{"compound": "AgInAu₂Sn", "space_group": "#156", "method": "revPBE", "calculated band gap [eV]": 0.00}
{"compound": "Ba₂Ag₂CSe", "space_group": "#187", "method": "DFT (PBE)", "energy of formation [eV per atom]": -0.14}
{"compound": "Zr₃Nb₃C₄", "space_group": "#156", "method": "PET-OMAD-S (machine-learned potential)", "remark": "without LO-TO splitting", "top optical phonon [cm⁻¹]": 623}
{"compound": "Sc₂TaNbO₈", "space_group": "#1", "method": "r2SCAN meta-GGA", "energy of formation [eV per atom]": -3.42}